Calculated properties

When K16CoMo7O30(O2) (Pm, no. 6) is calculated with r²SCAN+U, the ΔE_f is -2.0 eV per atom.
When Cs7Ca2H11 (I4/mmm, no. 139) is calculated with r²SCAN+rVV10, the ΔE_f is -0.4 eV per atom.
We ran r2SCAN meta-GGA on MoAlSi (P3212) and found that its ΔE_f is -0.4 eV per atom.
We ran r²SCAN+U on Cu5Al5GeO12 (Pm, no. 6) and found that its ΔE_f is -2.3 eV per atom.
When VSbO4 (P2_1/m, no. 11) is calculated with r²SCAN+D4, the ΔE_f is -2.1 eV per atom.
We ran r²SCAN+U on V5O12 (P2_1/c, no. 14) and found that its ΔE_f is -2.3 eV per atom.
When Hf9GeSi4 (I4/mcm, no. 140) is calculated with r2SCAN meta-GGA, the ΔE_f is -0.7 eV per atom.
We ran r2SCAN meta-GGA on CaSnO3 (Pnma) and found that its ΔE_f is -2.5 eV per atom.
When Zr3Al2N2 (R-3m, no. 166) is calculated with r2SCAN meta-GGA, the ΔE_f is -1.2 eV per atom.
We ran r²SCANh on Ba3Mg4Ge4 (Immm, no. 71) and found that its ΔE_f is -0.6 eV per atom.
We ran r²SCAN+rVV10 on Hg5Cd5Te2S8 (C2) and found that its ΔE_f is -0.5 eV per atom.
When TlAlS2 (C2/c, no. 15) is calculated with r²SCAN+rVV10, the ΔE_f is -1.0 eV per atom.
In experiments on In2O3 (R-3c), the formation enthalpy is -925.92 kJ/mol (α, 298 K). We ran r2SCAN meta-GGA on corundum-type In2O3 (R-3c) and found that its ΔE_f is -1.8 eV per atom.
We ran r2SCAN meta-GGA on Ba2CdO3 (Cmc2_1, no. 36) and found that its ΔE_f is -2.2 eV per atom.
We ran r²SCAN+rVV10 on InSb2Se3S3 (Cm) and found that its ΔE_f is -0.3 eV per atom.
When Sr4As2Se (I-42d, no. 122) is calculated with r2SCAN meta-GGA, the ΔE_f is -1.7 eV per atom.
When ZnGa2GeP4 (I-4, no. 82) is calculated with r²SCAN+rVV10, the ΔE_f is -0.4 eV per atom.
We ran r2SCAN meta-GGA on GdSnTaO6 (P2_1/c, no. 14) and found that its ΔE_f is -2.9 eV per atom.
We ran r2SCAN meta-GGA on Ni4In2RhRuO12 (R3, no. 146) and found that its ΔE_f is -1.2 eV per atom.
When Cs2PdSb2 (Cmcm) is calculated with r²SCAN+rVV10, the ΔE_f is -0.6 eV per atom.
We ran r2SCAN meta-GGA on PdZrTe (P4/nmm, no. 129) and found that its ΔE_f is -0.8 eV per atom.
We ran r²SCAN+rVV10 on CsThRu4Si2P2 (P4/mmm) and found that its ΔE_f is -0.9 eV per atom.
We ran r²SCAN+U on LiCuNiMn3O8 (P213) and found that its ΔE_f is -1.8 eV per atom.
When Cs2HgCd2Te4 (Ibam) is calculated with r²SCAN+rVV10, the ΔE_f is -0.8 eV per atom.
We ran r2SCAN meta-GGA on Ge2Si (P-42m, no. 111) and found that its ΔE_f is 0.0 eV per atom.
When ZnAlPS (P3m1, no. 156) is calculated with HSEsol, the ΔE_f is -0.8 eV per atom.
When V5FeNi2 (P-4m2, no. 115) is calculated with r2SCAN meta-GGA, the ΔE_f is -0.1 eV per atom.
When LaB3N (I4/mmm, no. 139) is calculated with r2SCAN meta-GGA, the ΔE_f is -0.9 eV per atom.
When Li4Zr4O3 (R-3m) is calculated with r2SCAN meta-GGA, the ΔE_f is -1.6 eV per atom.
As measured, ZnTe (zincblende (B3), F-43m) has a formation enthalpy of -120 kJ/mol (298 K). We ran r²SCAN+rVV10 on ZnTe (P4_2/mnm, no. 136) and found that its ΔE_f is -0.5 eV per atom.
We ran r²SCAN+rVV10 on BaTa26W20As4 (P4/mmm, no. 123) and found that its ΔE_f is -0.2 eV per atom.
We ran r²SCAN+U on Ni6Ga2O9 (P-31m) and found that its ΔE_f is -1.5 eV per atom.